Calculated properties

crystal & space group & case & theory & remark & result & experiment \\
\hline
Sb2 Sn1 Te4 & - & 2D slab & DFT (LDA) & - & harmonic average of the effective mass of holes over crystal directions 0.144 mₑ & - \\
tetragonal ordered Al$_{0.25}$In$_{0.5}$Ga$_{0.25}$As & P$\bar{4}$2m, No. 111 & -0.8% uniaxial strain parallel to [001] & rSCAN & - & harmonic average of the effective mass of holes over crystal directions 0.121 mₑ & - \\
Suzuki phase Li$_6$MgF$_8$ & - & +2% (110) biaxial strain & DFT-PBEsol & doubtful & harmonic average of the effective mass of holes over crystal directions 3.088 mₑ & - \\
MoSSe & Cm & +1.5% biaxial strain in the (100) plane & GFN1-xTB (tight binding) & doubtful: it relaxed to a cell whose proportions differ from the given one's by over 8% & harmonic average of the effective mass of holes over crystal directions 1.248 mₑ; strain energy 4.419 meV atom⁻¹; mean in-plane stress σ$_∥$ (positive = tensile) 2.418 GPa & - \\
rhombohedral C2 Si1 Ti1 & R3m, No. 160 & +1% (0001) biaxial strain & DFT-PBEsol & - & harmonic average of the effective mass of holes over crystal directions 1.368 mₑ; strain energy 2.823 meV atom⁻¹; mean in-plane stress σ$_∥$ (positive = tensile) 3.899 GPa & - \\
tetragonal Hf1 O8 Si1 Zr2 & P$\bar{4}$m2, No. 115 & - & PW91 & doubtful & harmonic average of the effective mass of holes over crystal directions 1.368 mₑ & - \\
hexagonal ordered W$_{0.75}$Mo$_{0.25}$Se$_2$ & P$\bar{6}$m2, No. 187 & +1% uniaxial strain parallel to [11$\bar{2}$0] & GFN1-xTB (tight binding) & - & harmonic average of the effective mass of holes over crystal directions 0.771 mₑ; strain energy 0.935 meV atom⁻¹; σ (uniaxial, tension positive) 1.552 GPa & - \\
orthorhombic ZnSiN2 & Pna21 & +3% uniaxial strain along [010], other dimensions held & DFT-PBE & - & harmonic average of the effective mass of holes over crystal directions 1.121 mₑ; strain energy 9.346 meV atom⁻¹; σ (uniaxial, tension positive) 9.375 GPa & - \\
Al4TeSe2S & P3m1 & - & DFT-r2SCAN & - & harmonic average of the effective mass of holes over crystal directions 0.319 mₑ & - \\
monoclinic Ag2 O5 Si2 & P2, No. 3 & - & DFT-PBE & doubtful & harmonic average of the effective mass of holes over crystal directions 3.343 mₑ & - \\
8H-carborundum & P6$_3$mc, No. 186 & -0.8% (0001) biaxial strain & GFN1-xTB (tight binding) & - & harmonic average of the effective mass of holes over crystal directions 1.019 mₑ; strain energy 2.248 meV atom⁻¹; mean in-plane stress σ$_∥$ (positive = tensile) -4.044 GPa & unstrained SiC (4H, P63mc): hole mass = 1 m_e (300 K) \\
triclinic S4 Se2 Zr3 & P$\bar{1}$, No. 2 & +0.5% (001) biaxial strain & PBE+D3(BJ) & - & harmonic average of the effective mass of holes over crystal directions 0.516 mₑ; strain energy 0.360 meV atom⁻¹; mean in-plane stress σ$_∥$ (positive = tensile) 0.732 GPa & - \\
rhombohedral Al1 Fe2 O6 Sb1 & R3, No. 146 & - & mBJ & - & harmonic average of the effective mass of holes over crystal directions 1.349 mₑ; max. atomic spin moment m$_s$ 3.995 μ_B & - \\
tetragonal B2 N1 P1 & P$\bar{4}$m2, No. 115 & -0.8% (001) biaxial strain & DFT-PBEsol & doubtful: the gap is so narrow that the bands may be inverted & harmonic average of the effective mass of holes over crystal directions 0.233 mₑ & - \\
tetragonal Al2 Bi1 La1 O6 & I$\bar{4}$2m, No. 121 & - & DFT-r2SCAN & - & harmonic average of the effective mass of holes over crystal directions 1.248 mₑ & - \\
hexagonal ordered Sn$_{0.5}$Si$_{0.5}$C & P6$_3$mc, No. 186 & - & DFT-PBEsol & - & harmonic average of the effective mass of holes over crystal directions 0.466 mₑ & - \\